Computed values

1. BaHfSi3O9 (P-6c2), at 600 K: DFT-r2SCAN median mean free path of heat-carrying phonons 15 nm, median heat-carrier speed 2.7 km/s, median phonon lifetime (heat-carrying modes) 4.4 ps